Computed values

crystal	symmetry	theory	calculated smallest valence-to-conduction band separation at the same k-point [eV]
U2Rb3Cl9	R-3c	r2SCAN+rVV10	1.55
AgPa(BO3)2	R-3	DFT-HSE06	4.22
Be2NaF5	Cc	DFT-HSE06	9.37
Mn2CaSb2	I41md	DFT-r2SCAN	0.49